DFT results

PBEsol gives MgCd4ZnTe6 (space group P3m1) (remark: doubtful) an average electronic part of the relative permittivity of 8.087, an average lattice thermal conductivity at room temperature of 3.509 W/(m K), a 300 K lattice thermal conductivity (LTC) transverse to the c axis of 3.753 W/(m K), a phonon thermal conductivity along the c-axis at room temperature of 3.022 W/(m K), an average lattice thermal conductivity of the isotopically pure crystal at room temperature of 3.568 W/(m K) and a static refractive index n(0) averaged over directions of 2.844.